First-principles data

solid Os(C10H22N2)O2 (C10H22N2 has SMILES CC(C)(C)[N-]CC[N-]C(C)(C)C), molecular crystal, space group Pbcn, 4 formula units per primitive cell
functional: rev-vdW-DF2
⟨Os–O⟩: 1.754 Å
⟨Os–N⟩: 1.899 Å
shortest intermolecular H···H distance: 2.04 Å
shortest intermolecular O···H distance: 2.52 Å
shortest intermolecular N···H distance: 2.80 Å
shortest intermolecular Os···C distance: 4.22 Å